Simulation summary

| compound | system | functional | remark | potential energy (relative to the slab at rest and the projectile far away) [eV] |
|---|---|---|---|---|
| clean (110) surface of tungsten | one impact of a neutral 35 eV Ar atom, incidence: normal, aim offset: 0.1 Å from the highest W, impact parameters: 0.10 Å (W, top) and 1.48 Å (W, 2.1 Å below top), slab: 0 K, frame: max. force on projectile | r2SCAN+rVV10 on r2SCAN geometries | not checked against measurements; one trajectory, not a mean | 29.25 |
| Si(100)-(2×1), with one Cl on each dimer atom | one impact of a neutral 50 eV Ar atom, incident at 75° from the normal, on a line that passes 0.97 Å from Cl 1.9 Å above the top and 0.70 Å from Cl 1.9 Å above the top, slab at 0 K, at the moment of the greatest force on the projectile | PBEsol on r2SCAN geometries | not checked against measurements; one trajectory, not a mean | 5.80 |